DFT results

r2SCAN+rVV10 gives Ag2Bi2O3 (P4/nmm) a volume of 17.7 Å³/atom.